DFT results

W(100) surface carrying 15.0 adsorbed fluorine atoms per nm², with no termination before adsorption, 0.80 nm² cell by r2SCAN+rVV10 (remark: from a provisional projection; r2SCAN+rVV10's magnetism here may be an artefact) -> mean ICOHP of the intact back bonds to W before the modification (surface W bonded to 3 F of the added atoms) -2.53 eV, mean ICOHP of the intact back bonds to W after the modification (surface W bonded to 3 F of the added atoms) -1.95 eV